silanol-terminated SiO₂ (α-cristobalite, (101) face) with 4.9 single ≡Si–OH sites per nm², C atom (in C12H15HfS; bonded to 3 H and C; one of 2 alike) of the adsorbed product of the step O-Hf(MeCp)2(OMe)* + H2S → O-Hf(MeCp)2(SH)* + MeOH (earlier: Hf(MeCp)2Me(OMe) binds at O-H and loses Me as CH4), surface coverage 0.61 nm⁻²; PBEsol ΔSCF on r2SCAN+rVV10 geometries (remark: not checked against measurements; the product may have lower forms); core-level C 1s binding-energy shift (relative to C bonded to 3 H and C in gaseous Hf(MeCp)2Me(OMe)): -0.18 eV